Formula  System  Theory  Remark  Stable charge state at the a-Al2O3 VBM [e]  Stable charge state at the CBM of amorphous Al2O3 [e]
an O vacancy with added 2 H near the interface of amorphous Al2O3 on amorphous SiO2  5.2 Å into the amorphous Al2O3 from interface 1  DFT-HSE06  one site in one model; shallow levels aren't counted; the passivant doesn't stay bonded at the defect; includes a wider rearrangement of the stack  4  0.00